According to MS1, InAl5P2As4 (space group P3m1) (at 2 GPa) has an orientationally averaged effective hole mass (harmonic average) of 0.294 m_e.

According to r²SCAN, InGaAlAs3 (space group P3m1) has an orientationally averaged effective hole mass (harmonic average) of 0.141 m_e.

At the GGA-PBEsol level, HgN2 (space group C2/m) shows an orientationally averaged effective hole mass (harmonic average) of 0.499 m_e.

According to GGA-PBEsol, Ir4Sb4TeS3 (space group R3) has an orientationally averaged effective hole mass (harmonic average) of 0.414 m_e, a Hill shear modulus of 88.60 GPa, a Young's modulus E in the Hill approximation of 222.7 GPa, a second-order elastic constant C11 of 274.6 GPa and a second-order elastic constant C12 of 101.7 GPa.

According to r²SCAN, NaBaLaBr6 (space group P3) (-0.5% biaxial strain in the (0001) plane) (remark: doubtful) has an orientationally averaged effective hole mass (harmonic average) of 0.905 m_e.

According to r²SCAN, SrAuSeF (space group P4/nmm) has an orientationally averaged effective hole mass (harmonic average) of 0.570 m_e.

At the rVV10 level, CTe2 (space group Pbcn) (-1.6% biaxial strain in the (001) plane) shows an orientationally averaged effective hole mass (harmonic average) of 0.250 m_e, an E(ε) − E(0) of 1.020 meV per atom and a mean in-plane normal stress in the tension-positive convention of -0.310 GPa.

At the rVV10 level, GeH3Cl (space group Cmc2_1) (remark: doubtful) shows an orientationally averaged effective hole mass (harmonic average) of 1.323 m_e.

According to HSE, Sr2UCdO6 (space group Fm-3m) (remark: doubtful) has an orientationally averaged effective hole mass (harmonic average) of 1.054 m_e.

According to TM, Mg3Pb3Se5Te (space group P3m1) has an orientationally averaged effective hole mass (harmonic average) of 0.881 m_e.

At the N12 level, C4H3N3 (space group Pc) (+4.5% uniaxial strain along [001]) (remark: doubtful) shows an orientationally averaged effective hole mass (harmonic average) of 6.561 m_e.

According to LDA, C14H8S2 (space group P2_1/c) (remark: doubtful) has an orientationally averaged effective hole mass (harmonic average) of 6.402 m_e.

According to HSE, rhombohedral BiFeO3 (space group R3c) (+5.4% shear strain between [1-100] and [11-20]) (remark: doubtful) has an orientationally averaged effective hole mass (harmonic average) of 1.795 m_e.

At the r²SCAN level, CsCdGaP2 (space group C2/m) (remark: doubtful) shows an orientationally averaged effective hole mass (harmonic average) of 0.837 m_e.

At the LDA level, CSe2 (space group Pa-3) shows an orientationally averaged effective hole mass (harmonic average) of 1.214 m_e.

According to PBEsol+D3(BJ), Cs2K4I5Br (space group Amm2) (+5.4% shear strain between [001] and [010]) has an orientationally averaged effective hole mass (harmonic average) of 1.177 m_e.

At the r²SCAN level, MgPb3S4 (space group C2/m) (+2% biaxial strain in the (001) plane, other dimensions held) shows an orientationally averaged effective hole mass (harmonic average) of 0.270 m_e, an E(ε) − E(0) of 7.259 meV per atom and a mean in-plane normal stress in the tension-positive convention of 2.305 GPa.

At the rev-vdW-DF2 level, RuBi4Br2 (space group I4/m) (remark: doubtful: the cell's symmetry or starting geometry may have kept it from a lower structure) shows an orientationally averaged effective hole mass (harmonic average) of 2.296 m_e.

At the TASK level, C4H5BrN2O (space group P-1) (-3% biaxial strain in the (001) plane) shows an orientationally averaged effective hole mass (harmonic average) of 3.154 m_e.

At the r²SCAN level, RbKHfCl6 (space group I-4) (remark: doubtful) shows an orientationally averaged effective hole mass (harmonic average) of 2.174 m_e, a transverse sound velocity v_t of the polycrystalline aggregate of 1.258 km s⁻¹ and a θ_D from the mean sound velocity of 136.6 K.

According to r²SCAN, Sr3TiGeO7 (space group I4mm) has an orientationally averaged effective hole mass (harmonic average) of 1.589 m_e.

At the rVV10 level, La2CCl2 (space group P-3m1) shows an orientationally averaged effective hole mass (harmonic average) of 2.071 m_e, a Hill shear modulus of 18.65 GPa, a Young's modulus E in the Hill approximation of 47.87 GPa, a second-order elastic constant C11 of 91.87 GPa and a second-order elastic constant C12 of 37.52 GPa.

According to r2SCAN+D3(BJ), InGaAlSe3 (space group Cm) has an orientationally averaged effective hole mass (harmonic average) of 1.371 m_e.

According to vdW-DF-C09, MgZn7O8 (space group Cm) (-0.8% biaxial strain in the (100) plane) has an orientationally averaged effective hole mass (harmonic average) of 0.585 m_e.

According to BEEF-vdW, NaZnP (space group P-6m2) has an orientationally averaged effective hole mass (harmonic average) of 0.260 m_e, a second-order elastic constant C13 of 4.97 GPa, a second-order elastic constant C33 of 51.09 GPa, a second-order elastic constant C44 of 6.07 GPa and a Poisson's ratio (Voigt–Reuss–Hill average) of 0.334.

According to TPSS, YNbO4 (space group P-4m2) has an orientationally averaged effective hole mass (harmonic average) of 1.320 m_e.

At the GAM level, PbMgSe2 (space group Cm) shows an orientationally averaged effective hole mass (harmonic average) of 0.630 m_e.

At the HSE06+D3(BJ) level, C2H10N2O5 (space group P21212) (at 4 GPa) (remark: doubtful) shows an orientationally averaged effective hole mass (harmonic average) of 4.148 m_e.

According to GGA-PBEsol, Mg2Pb3S3Se2 (space group Imm2) (at 6 GPa) has an orientationally averaged effective hole mass (harmonic average) of 0.211 m_e.

At the WC level, Bi2InGaC2O2 (space group P3m1) (on the lattice of Y2InGaC2O2) shows an orientationally averaged effective hole mass (harmonic average) of 0.617 m_e.

At the r²SCAN level, Al5Ga3P6Sb2 (space group Cm) shows an orientationally averaged effective hole mass (harmonic average) of 0.271 m_e.

At the HLE16 level, LaYO3 (space group Imma) (+2% biaxial strain in the (100) plane) (remark: doubtful) shows an orientationally averaged effective hole mass (harmonic average) of 1.545 m_e.